Computed values

crystal	space group	case	measured	theory	calculated widest gap near the Fermi level [eV]	calculated gap between filled and empty levels [eV]
ZnSe	Imm2	point defect Cl_Se, -0.75% biaxial strain in the (110) plane, 1/16 doping	undoped ZnSe (cubic, F-43m): band gap 2.67 eV (300 K)	DFT (PBEsol)	1.123	0.000